Computed values

Formula; Space group; Case; Theory; Remark; Surface energy σ [J m-2]
orthorhombic CsBeF3; P212121, no. 19; (100) slab, 9.6 Å thick film; r²SCAN; -; 0.29
tetragonal Nb5Mo3; P4/mmm, no. 123; (110) slab, 9.1 Å thick film; r²SCAN; -; 2.56
Ba2Zr3O8; C2/m; (110) surface, 17.2 Å film; HSE; -; 0.83
YZrSe3; P21/m; (010) surface, 5.7 Å film; LDA; doubtful: it includes the strain energy of another functional's geometry; 0.97